ordered Hf0.5Zr0.5O2 in #7, Si replacing Hf, polar orthorhombic phase, Hf and Zr in alternate (001) planes, charge +1, spin 1/2, about C1 symmetry, nucleus: Zr with 7 O at 2.10 to 2.22 Å, 2.14 Å from the atom with the most spin by r2SCAN on HSE06 geometries → quadrupole coupling eQVzz/h of ⁹¹Zr 17.2 MHz, net spin on the atom (in its Voronoi cell) -0.009 electrons
SiI2 adsorbed on Co/Si-terminated CoSi(100) by r2SCAN+rVV10//rev-vdW-DF2 (remark: the same calculation in rev-vdW-DF2 missed its lab check; some starts fell apart, so it may be short-lived; the slab's lower magnetic state isn't used) → adsorption energy (negative if bound) -4.02 eV, formation energy (against HI(g), SiH4(g) and H2(g)) -3.83 eV
one H atom on free-standing monolayer 1H-WS2 with one S vacancy in the upper face, at the transition state for passing through by r2SCAN+rVV10 → height above the sheet's mid-plane -1.44 Å, Bader charge of H 0.02 e, magnetic moment in the PAW sphere of H 0.00 μB, shortest distance from the guest H to the sheet's S 1.46 Å, shortest distance from the guest H to the sheet's W 1.93 Å, largest displacement of an atom of the sheet 0.19 Å
gas-phase reaction Ti(C5Me5)(OMe)3 + H2 → TiH(OMe)3 + C5Me5H by PBE0-D3(BJ) → magnitude of the transition state's imaginary frequency 131 cm-1, H-H distance in the transition state (breaking bond) 1.597 Å, Ti-C distance in the transition state (breaking bond) 2.549 Å, C-H distance in the transition state (forming bond) 1.178 Å, Ti-H distance in the transition state (forming bond) 1.755 Å
theta-Al2O3 in C2/m, vacancy of Al, charge +1, spin 1, on the Al site with 4 O at a mean 1.77 Å, about C1 symmetry, nucleus: O with 4 Al at 1.80 to 2.04 Å, 2.63 Å from the atom with the most spin by HSE06 (remark: the state is in doubt) → principal ¹⁷O hyperfine value (smallest in size) -0.59 MHz, principal ¹⁷O hyperfine value (middle in size) -0.63 MHz, principal ¹⁷O hyperfine value (largest in size) -9.03 MHz, core-polarization part of the isotropic ¹⁷O hyperfine coupling 2.15 MHz
film of SiO2 on (110) Si0.75Ge0.25 fully strained to Si, O atom (bonded to 2 Si at 1.62 to 1.63 Å with an angle of 145°; 5.5 Å into the amorphous SiO2 from the interface) in a stack by HSE06 ΔSCF (remark: atoms' shifts narrowly missed their lab check; one small model of the interface) → core-level O 1s binding-energy shift (relative to the mean line inside the amorphous SiO2) 0.14 eV
an extra Ge atom in amorphous InGaZnO4, charge +4, mean over cells' lowest sites by r2SCAN (remark: a learned potential made the glass) → Bader charge of Ge 2.50 e, net spin moment 0 μB
surface reaction CH3NH2_ads → CH2NH2_ads + H_ads on single-crystal Rh(111) by RPBE//rev-vdW-DF2 (remark: not checked against measurements) → reaction energy (each species adsorbed separately) 0.13 eV
the reaction AlHBr* → AlBr* + H* on Mo(110) by optB88-vdW//rev-vdW-DF2 (remark: this method puts whole depositions too far uphill; a bond is so stretched that an adsorbate may be little more than its pieces) → reaction energy (each species adsorbed separately) -0.23 eV
the gas-phase dissociation TiI3⁺ → TiI2⁺ + I by ωB97M-V//ωB97X-D3(BJ) (remark: not checked against measurements; includes a large, rough spin-orbit shift; unsure, as CCSD(T) disagrees) → dissociation energy at 0 K 2.04 eV
amorphous TiO2 with 4.1×10¹⁴ OH/cm², tetrakis(dimethylamido)titanium adsorbed on a full inhibitor layer of acetic acid (bound by AcOH + OH* → C2H3O2* + H2O; 4.1 per nm²), less one molecule per cell,, supercell area of 1.46 nm² by transition-state theory on rev-vdW-DF2//r2SCAN+rVV10 (remark: not checked against measurements; one patch of a glass that a learned potential made; with estimated vibrations) → Arrhenius activation energy of molecular desorption (250 °C) 0.62 eV, log10 of the rate constant of molecular desorption in s⁻¹ (150 °C) 11.4, log10 of the rate constant of molecular desorption in s⁻¹ (250 °C) 12.8
polar orthorhombic (Pca21) Hf0.5Zr0.5O2 with Ca on 6.25% of the cation sites and W on 6.25% of the cation sites, cell and ions relaxed to zero stress, single Hf14Zr14Ca2W2O64 SQS cell by r2SCAN (remark: not checked against measurements) → Hill bulk modulus 188 GPa, Hill shear modulus 101 GPa
Si, Ca in an interstitial position, charge-state-specific ground-state geometry by DD-r2SCAN → relaxation volume (charge +2, Fermi level at the valence band top) 24.3 Å³, relaxation volume (charge +2, Fermi level at the conduction band bottom) 18.9 Å³, slope of the formation energy with tensile biaxial strain in the (001) plane (charge +2, Fermi level at the valence band top) -190 meV/%, slope of the formation energy with tensile strain under uniaxial stress along [110] (charge +2, Fermi level at the valence band top) -89 meV/%
aqueous-phase peroxyacetic acid oxidation of the Si-H bond in a Si(GeH3)3-H cluster representing SiGe, 3 extra explicit waters, c(etchant) = 1 mol/L, oxidation in one step by ωB97M-V/SMD//B3LYP-D4 (remark: this method missed its lab check) → electronic energy of the reactant complex relative to the separated reactants -33.4 kJ/mol, electronic energy of the product complex relative to the separated reactants -450.4 kJ/mol
low-density a-InGaZnO4 (ρ = 5.24 g/cm³), In atom (neighbours O at 2.01, 2.06, 2.13 and 2.13 Å; nearest metal In at 3.17 Å; 2.3 Å from the defect) at an O vacancy (charge +1; the missing O was bonded to 2 In and 1 Zn; nearest metals Zn at 1.9 Å, In at 2.3 Å, In at 2.5 Å, Ga at 3.1 Å and Ga at 3.8 Å) by LAK on r2SCAN geometries (remark: not checked against measurements; a learned potential made the glass; the isotropic part lacks core polarization; this form is never the stable one in HSE06) → isotropic ¹¹⁵In hyperfine coupling 269 MHz, principal ¹¹⁵In hyperfine value (smallest in size) 260 MHz, principal ¹¹⁵In hyperfine value (middle in size) 260 MHz, principal ¹¹⁵In hyperfine value (largest in size) 286 MHz
a-In-Ga-O (cation ratio In:Ga = 3:1), O atom (bonded to 2 In and 1 Ga; to 3 In and 1 Ga without the defect; 2.63 Å from the defect) at an O vacancy holding one H (charge -1; as H on metal; the missing O was bonded to 2 In and 2 Ga; nearest metals Ga at 2.0 Å, In at 2.2 Å, In at 2.4 Å, Ga at 2.5 Å and Ga at 3.3 Å) by r2SCAN (remark: not checked against measurements; a learned potential made the glass; it may ionize in a larger cell; metals trap two of the electrons, and in HSE06 such forms are almost never as stable as charge +1; includes a lasting rearrangement of the glass; without the cell's charged background, about 0.2 eV higher per unit of positive charge; with the core hole its sign may differ) → initial-state O 1s binding-energy shift (relative to its element's mean in the defect-free film) -0.07 eV, initial-state O 1s binding-energy shift (relative to the same atom without the defect) 0.27 eV